H$_{2}$N–Si(μ-O)Si(O)–F dimer structure subjected to +0.5% strain
functional: PBE
strain and crowding energy: 0.28 eV per dimer
ionisation energy: 5.27 eV

H2N–Si(O)–Si–NH2 dimers at +1% strain
functional: PBE
strain and crowding energy: 0.76 eV per dimer
ionisation energy: 3.97 eV

dimerized H$_{3}$CO–Si(O)(O)–Si–OH surface
functional: PBE
strain and crowding energy: 0.77 eV per dimer

H$_{2}$N–Si–S–Si(O)–OCH$_{3}$ surface dimer under −1% strain
functional: PBE
strain and crowding energy: 1.07 eV per dimer
ionisation energy: 3.88 eV

surface terminated by H$_{2}$N–Si(NH)–Si–H dimers
functional: PBE
strain and crowding energy: 1.03 eV per dimer
ionisation energy: 3.29 eV

NC–Si(O)(O)–S–Si–OH dimer on a surface strained by +0.5%
functional: PBE
strain and crowding energy: 0.94 eV per dimer
ionisation energy: 6.52 eV

H$_{2}$N–Si–Si–H dimer with O inserted into the dimer bond (+1.5% applied strain)
functional: PBE
strain and crowding energy: -0.04 eV per dimer

NC–Si–O–Si–SH dimers at +2% strain
functional: PBE
strain and crowding energy: 0.35 eV per dimer
ionisation energy: 6.67 eV